Task: estimate the PET-MAD-S 1.6 (machine-learned potential) result for orthorhombic SrAu2GeO4 (I222) (uniaxially strained by -2% along [010]).
Answer: volume 16.6 Å³ per atom

Task: estimate the PBEsol+DMFT result for tetragonal Ni5SnS2 (I4/mmm).
Answer: maximum PM-phase persistent d-shell moment 0.107 μB, highest instantaneous on-site magnetic moment of the d electrons 1.030 μB and quasiparticle mass enhancement 1.436